Simulation summary

[PBEsol] LaCo (P6₃/mmc), neutral Co-on-La antisite defect, 32-atom cell (remark: doubtful: the result may have an error that comes from the set-up or the analysis): average outward relaxation of the first-neighbor shell around the defect = -0.188 Å
[WC] ZnWO₄(010) surface (P2₁/c), 9.3 Å film (remark: doubtful: it includes the strain energy of another functional's geometry): E_surf = 0.40 J/m^2
[MACE-MPA-0 (machine-learned potential)] MnGa2O4 (Fd-3m) (remark: not the ground state): V/N = 11.3 Å3/atom
[r2SCAN] La₂Rh₂Au(110) surface (Cmmm), 7.6 Å film: mean density of states in a window of roughly ±0.2 eV centred on E_F = 0.550 states/eV per atom
[r2SCAN] Ta₃Ru (Fm3̄m): mean density of states in a window of roughly ±0.4 eV centred on E_F = 0.625 states/eV per atom
[HISS] ZnAg5Nb2S8 (P1), close pair (remark: doubtful: the cells may be in different spin or electronic states, so their differences needn't come from the stated change): theoretical maximum bandgap in the neighbourhood of the Fermi energy = 1.095 eV, theoretical HOMO-LUMO gap = 0.869 eV, maximum local spin moment = 0.625 μB
[r²SCAN+D3(BJ)] ZrSHBr (R3m): directional harmonic mean hole mass ⟨1/m_h*⟩⁻¹ = 1.013 m_e
[HSE06] Ni₅O₈(100) surface (C2/m), 4.5 Å film (remark: not the ground state): total magnetic moment per atom = 0.31 μ_B/atom